Formula  Space group  System  Functional  Remark  Result
aqueous conversion of [Zr(OH)2(H2O)6]²⁺ (dodecahedral, singlet) to [Zr(OH)2(H2O)5]²⁺ (pentagonal bipyramidal, singlet)  -  balanced by liquid water  PBE0-D3(BJ)/SMD//B3LYP-D4 with no outer waters  not checked against measurements  standard Gibbs energy change at 25 °C -12.3 kJ/mol
Sn(iPr)(NMe2)3 adsorbed on α-cristobalite SiO2(101) with 4.9 single silanols per nm²  -  coverage 0.61 per nm², reacted: SnC9H27N3 (with H2 from the surface, on O)  RPBE-D3//r²SCAN+rVV10  the same calculation in r2SCAN+rVV10 missed its lab check; other products may be lower  reactive adsorption energy from the gas (negative if exothermic) -1.79 eV
NH2- and H-passivated Si(100)-2×1 with one of each per dimer, lined up on opposite sides of the dimer row  -  reaction N-H* + SiH(NMe2)3 → N-SiH(NMe2)2* + HNMe2 (first ligand exchange), 1.18 nm² cell  rev-vdW-DF2//r²SCAN+rVV10  not checked against measurements  adsorption energy before reaction (negative if bound) -0.60 eV; reaction energy (from the separated reactants to the separated products) -0.43 eV; reaction energy (from the separated reactants to the separated products, at the best site found) -0.48 eV; reaction energy (from the separated reactants to the adsorbed products, before desorption) -0.73 eV; desorption energy of the gaseous product 0.29 eV
W(C6H6)2_ads on tungsten (110)  -  -  rev-vdW-DF2  -  zero-point energy change on adsorption -0.15 eV; net Bader charge on the adsorbate -0.66 e; work function change on adsorption (one adsorbate per 1.78 nm²) -1.01 eV; highest harmonic wavenumber of the adsorbate 3106 cm-1
Au  Fm-3m  in shear on (111) along [11-2], other stresses relaxed  r2SCAN  -  stiffness of the softest long-wavelength acoustic wave (at 7% shear strain) 2.0 GPa
a shorted capacitor of wurtzite AlN (0001) between Ti-ended TiN(111) electrodes  -  8 cation planes thick, rock-salt TiN strained to fit the film, abrupt single-domain model  PBEsol on r²SCAN+rVV10 geometries  not checked against measurements; sensitive to spin  out-of-plane electric field in the film (negative if it opposes the polarization) 1.6 MV/cm
a free-standing (-101) film of 8 cation layers cut from monoclinic (P21/c) HfO2  -  with 3 H2O taken up on each face per 35 Å² cell  r²SCAN+rVV10  not checked against measurements; sensitive to the arrangement of H  spacing between cation layers 7 and 8 (counted from the face with the higher vacuum level) 2.036 Å
cleavage of the CoCl(OH2)–Cl bond in gas-phase CoCl2(OH2)  -  -  B2GP-PLYP-D3(BJ)//ωB97X-D3(BJ)  not checked against measurements; spin-contaminated  bond dissociation energy at 0 K 3.72 eV